First-principles data

At the LDA level, BiGeInTe4 in P2 shows an enthalpy of formation of -0.09 eV per atom.
At the WC level, AgCuPtTa in Pmmm shows an enthalpy of formation of 0.02 eV per atom.
At the RPBE level, AgCo2Ta in Fm-3m shows an enthalpy of formation of 0.13 eV per atom.
At the PBE level, AlNi12Ti3 in P-6m2 shows an enthalpy of formation of -0.47 eV per atom.
At the revPBE level, PTa in P-6m2 (remark: doubtful: it includes the strain energy of another functional's geometry) shows an enthalpy of formation of -0.90 eV per atom.
At the PET-OMat-S (machine-learned potential) level, PdNi3Ge4 in Pm shows an enthalpy of formation of -0.31 eV per atom.
According to PBEsol, CaO2Pb in Pmma has an enthalpy of formation of -2.00 eV per atom.
At the PBE level, Y6Mn7Al16 in I4/mmm shows an enthalpy of formation of -0.33 eV per atom.
According to PBEsol+D3(BJ), AlCuSSe in R3m has an enthalpy of formation of -0.65 eV per atom.
At the PBEsol level, GaAl3O6 in R3 shows an enthalpy of formation of -2.85 eV per atom.
According to PBE, Pb4SSe2Te in Pm has an enthalpy of formation of -0.43 eV per atom.
At the PBEsol level, CrN3Ta2 in P-6 shows an enthalpy of formation of -0.96 eV per atom.